Calculated properties

Task: estimate the HSE06 ΔSCF on r²SCAN geometries result for the O atom (of those within 4 Å) whose 1s level changes most at an O vacancy holding one H (charge +1) in In-Ga-Zn oxide (amorphous, 2:1:1 metal atomic ratio) (remark: not checked against measurements; a learned potential made the glass; without the cell's charged background, about 0.2 eV higher per unit of positive charge; some sites include a lasting rearrangement of the glass).
Answer: mean shift in O 1s core-electron binding energy (ΔCEBE) across 20 sites, measured from the oxygen average in the defect-free film 0.30 eV, lowest O 1s core-level shift among 20 sites, relative to the mean O 1s binding energy of the defect-free film -0.56 eV, E<sub>b</sub>(O 1s, highest of 20 sites) − E<sub>b</sub>(O 1s, defect-free film mean) 0.88 eV, O 1s XPS binding-energy shift from the element's average in the defect-free film (mean over the 4 sites with a bonding environment of 2 In, 1 Ga and 1 Zn) 0.24 eV, O 1s core-level binding energy shift relative to the O average in the defect-free film, averaged over the 3 sites bonded to 2 In and 2 Zn 0.33 eV and O 1s core-level binding energy shift relative to the O average in the defect-free film, averaged over the 4 sites bonded to 3 In and 1 Ga 0.53 eV

Q: What does r²SCAN ΔSCF give for an O atom (neighbours Ga at 1.82 Å (which has 4 O), Zn at 1.95 Å (4 O), In at 2.02 Å (6 O), In at 2.61 Å (6 O); 3.82 Å from the defect) at an O vacancy (charge +2; the missing O was bonded to 1 In, 1 Ga and 1 Zn; nearest metals Zn at 2.3 Å, In at 3.3 Å, Ga at 3.3 Å and In at 3.6 Å) in low-density a-InGaZnO<sub>4</sub> model with ρ = 4.75 g·cm⁻³ (remark: not checked against measurements; a learned potential made the glass; without the cell's charged background, about 0.2 eV higher per unit of positive charge)?
A: The XPS chemical shift ΔE<sub>b</sub> of the O 1s level relative to its mean in the defect-free film is 0.09 eV.

Task: estimate the LAK ΔSCF on r²SCAN geometries result for an O atom (bonded to 2 Al at 1.75 to 1.81 Å and 2 Mo at 2.26 to 2.46 Å; 1.9 Å into the amorphous Al2O3 from the electrode's outer plane) in a stack of a-Al<sub>2</sub>O<sub>3</sub> with Mo(110) top and bottom electrodes (remark: atoms' shifts narrowly missed their lab check; one small model of the interface; the stack has a lower, rebuilt form; the shift's zero is unsure by a few tenths of an eV).
Answer: O 1s XPS chemical shift referenced to the average binding energy of amorphous Al<sub>2</sub>O<sub>3</sub> sites 3 to 5.5 Å from the metal -0.23 eV

Task: estimate the PBEsol ΔSCF on HSE06 geometries result for an O atom (bonded to 3 Zr at 2.04 to 2.13 Å; 5.3 Å into the amorphous ZrO2 from the interface) in a stack of amorphous SiO<sub>2</sub> with an amorphous ZrO<sub>2</sub> overlayer (remark: atoms' shifts narrowly missed their lab check; one small model of the interface).
Answer: E<sub>B</sub> − ⟨E<sub>B</sub>⟩ for O 1s (average taken inside the amorphous ZrO<sub>2</sub>) 0.24 eV, initial-state ΔBE(O 1s) vs. mean line in the a-ZrO<sub>2</sub> interior 0.20 eV and electronic relaxation contribution to the O 1s BE shift from the average over interior oxygen atoms of the amorphous ZrO<sub>2</sub> 0.04 eV

Task: estimate the LAK ΔSCF on r²SCAN geometries result for an O atom (bonded to 1 Al at 1.85 Å and 3 Zr at 2.27 to 2.29 Å; bonded to the added Al; 4.4 Å into the monoclinic ZrO2(010) from the electrode's outer plane) at Al on Zr's site (3.4 Å into the monoclinic ZrO2(010) from the electrode's outer plane) in a stack of O-enriched TiN(001)/monoclinic ZrO<sub>2</sub>(010)/TiN(001) heterostructure (O excess of 5.5 nm⁻²) (remark: atoms' shifts narrowly missed their lab check; one small model of the interface; includes a wider rearrangement of the stack; atoms move off their sites; the shift's zero is unsure by a few tenths of an eV).
Answer: O 1s CLS vs. the average BE 3–5.5 Å from the metal in defect-free m-ZrO<sub>2</sub>(010) 0.46 eV

Q: What does HSE06 ΔSCF on r²SCAN geometries give for an O atom (neighbours Ga at 1.90 Å (which has 5 O), Ga at 1.93 Å (5 O), Zn at 1.95 Å (4 O), In at 2.28 Å (6 O)) in In-Ga-Zn oxide (amorphous, 4:2:3 metal atomic ratio) (quenched structure 1, no defects) (remark: not checked against measurements; a learned potential made the glass)?
A: The XPS chemical shift ΔE<sub>b</sub> of the O 1s level relative to its mean in the defect-free film is 0.38 eV.

Q: What does r²SCAN ΔSCF give for an O atom (neighbours Zn at 1.89 Å (which has 4 O), Zn at 1.96 Å (4 O), In at 2.05 Å (6 O)) in In-Ga-Zn oxide (amorphous, 1:3:6 metal atomic ratio) (quenched structure 4, no defects) (remark: not checked against measurements; a learned potential made the glass)?
A: The XPS chemical shift ΔE<sub>b</sub> of the O 1s level relative to its mean in the defect-free film is -0.58 eV.

Task: estimate the PBEsol ΔSCF on HSE06 geometries result for an O atom (bonded to 2 Si at 1.61 to 1.64 Å with an angle of 129°; 3.1 Å into the amorphous SiO2 from the Si/SiO2 interface at the channel's lower face) in a stack of HfO<sub>2</sub>/SiO<sub>2</sub>/Si(001) structure with nitridation of the SiO<sub>2</sub> layer (remark: atoms' shifts narrowly missed their lab check; one small model of the interface).
Answer: O 1s CLS (ref. mean BE inside a-SiO<sub>2</sub> on the upper channel surface) 0.16 eV, initial-state contribution to the O 1s core-level shift relative to the mean line position inside the amorphous SiO<sub>2</sub> on the upper face of the channel 0.02 eV and total minus initial-state O 1s core-level shift, both relative to the mean line inside the amorphous SiO<sub>2</sub> on the channel's upper face 0.14 eV

Task: estimate the LAK ΔSCF on r²SCAN geometries result for an O atom (neighbours In at 2.02 Å (which has 4 O), In at 2.06 Å (6 O), In at 2.10 Å (5 O); 2.45 Å from the defect) at an O vacancy holding one H (charge +1; as H on metal; the missing O was bonded to 4 In; nearest metals In at 2.0 Å, In at 2.5 Å, In at 2.6 Å, In at 3.0 Å and In at 3.7 Å) in non-crystalline In<sub>2</sub>O<sub>3</sub> (remark: not checked against measurements; a learned potential made the glass; without the cell's charged background, about 0.2 eV higher per unit of positive charge).
Answer: XPS chemical shift ΔE<sub>b</sub> of the O 1s level relative to its mean in the defect-free film 0.33 eV

Q: What does LAK ΔSCF on r²SCAN geometries give for an O atom (neighbours Ga at 1.86 Å (which has 4 O), In at 2.15 Å (6 O), In at 2.20 Å (6 O), In at 2.32 Å (7 O)) in In-Ga-Zn oxide (amorphous, 10:1:1 metal atomic ratio) (quenched structure 1, no defects) (remark: not checked against measurements; a learned potential made the glass)?
A: The XPS chemical shift ΔE<sub>b</sub> of the O 1s level relative to its mean in the defect-free film is -0.13 eV.

Q: What does r²SCAN ΔSCF give for an O atom (neighbours Zn at 1.91 Å (which has 4 O), Zn at 1.93 Å (4 O), Zn at 2.00 Å (4 O), In at 2.11 Å (6 O)) in amorphous In-Zn-O with In:Zn = 1:3 (quenched structure 3, no defects) (remark: not checked against measurements; a learned potential made the glass)?
A: The XPS chemical shift ΔE<sub>b</sub> of the O 1s level relative to its mean in the defect-free film is 0.07 eV.

Task: estimate the PBEsol ΔSCF on r²SCAN+rVV10 geometries result for an O atom (in C2H4O; bonded to C, and to Si of the surface; accepting an H bond from O) of reacted MeCHO (inserted into a surface Si-O bond) on amorphous SiO2 with 4.1 OH per nm² (coverage 0.69 per nm²) (remark: not checked against measurements; one small patch, and a learned potential made the glass; the surface is metastable, as it has a lower form; other products may be lower).
Answer: core-level O 1s binding-energy shift (relative to O bonded to C in gaseous MeCHO) -0.14 eV